DFT results

| compound | symmetry | case | theory | result |
|---|---|---|---|---|
| hexagonal ZrO | P-62m | B substituting for O, 1 in 18 | DFT-HSE06 | density of states within about 0.4 eV of the Fermi energy 0.137 states/eV per atom |
| Ti3Bi | Pm-3n | point defect v_{Bi}^{0}, titanium-rich, 32 atoms/cell | DFT-r2SCAN | E_f 3.40 eV |